As1 Ga1 In1 P1 [No. 160], -4.5% biaxial strain in the (0001) plane, other dimensions held by r2SCAN (remark: without LO-TO splitting) => highest phonon wavenumber at q = 0 (without LO–TO splitting) 395 cm^-1
Mg2CoZn2Ag [C2/m] by PET-OMat-S (machine-learned potential) (remark: without LO-TO splitting) => highest phonon wavenumber at q = 0 (without LO–TO splitting) 287 cm^-1
Cs1 Ir3 Rb2 S6 [No. 8], -2% biaxial strain in the (001) plane by PBEsol (remark: without LO-TO splitting) => highest phonon wavenumber at q = 0 (without LO–TO splitting) 384 cm^-1
Ag2HgSiS2Te2 [Fmm2] by r2SCAN (remark: without LO-TO splitting) => highest phonon wavenumber at q = 0 (without LO–TO splitting) 512 cm^-1